Simulation summary

Calculations on the Ag_{K} defect in Bi2CuKS4 (No. 4) (sublattice concentration 1/4) with r2SCAN yield a lattice parameter a of 4.028 Å, a b-axis length of 14.30 Å, a lattice constant c of 7.142 Å, an avg. dopant–NN distance (8 neighbors) of 3.125 Å and a ΔV_atom/V_atom of -0.697 %.